Simulation summary

We ran RPBE-D3//r2SCAN+rVV10 on Si(NCO)4/α-cristobalite SiO2(101), single-silanol density 4.9 nm⁻² (adsorbed without dissociation, 0.61/nm²) (remark: the same calculation in r2SCAN+rVV10 missed its lab check) and found that its adsorption energy (negative if bound) is -0.62 eV.
We ran r2SCAN+rVV10 on ZnEt2 adsorbed on fluorinated α-Al2O3(0001), with 15.3 bridging F per nm² (adsorbed without dissociation, 0.73/nm²) (remark: not checked against measurements) and found that its adsorption energy (negative if bound) is -0.41 eV.
We ran HSE06-D3//r2SCAN+rVV10 on Si(100)-(2×1) with one OH and one H on each dimer (OH all on the same side of the row) and adsorbed ClF3 (adsorbed without dissociation, 0.85/nm²) (remark: not checked against measurements; at best metastable, as a reacted form is lower in r2SCAN+rVV10) and found that its adsorption energy (negative if bound) is -0.49 eV.